0.781 at.% Zn-substituted Ge (Fd-3m, impurity density 3.4×10²⁰ cm⁻³), periodic charge-neutral doping, pristine r2SCAN lattice constants by r²SCAN (remark: not checked against measurements) -> calculated strain-only band gap change ΔE_g on doping 0.001 eV
diamond (Fd-3m) with Sn on 0.781% of the C sites (1.4×10²¹ cm⁻³), periodic array of neutral dopants, at the undoped r2SCAN lattice by r²SCAN (remark: not checked against measurements) -> calculated strain-only band gap change ΔE_g on doping -0.056 eV
Be-substituted GaSb (F-43m, 3.12% Be occupancy on the Ga site, 5.5×10²⁰ cm⁻³), r2SCAN+rVV10-optimized lattice of the undoped material, ordered uncharged dopants by r²SCAN (remark: not checked against measurements) -> calculated strain-only band gap change ΔE_g on doping 0.065 eV